- Sn2PbSi5 [P-42m, #111], -2.25% strain applied along the [001] axis: vdW-DF3-opt1 V/N 25.6 Å3/atom
- O3-CoO2: HSE06+D3(BJ) magnetic moment per atom 0.33 μB per atom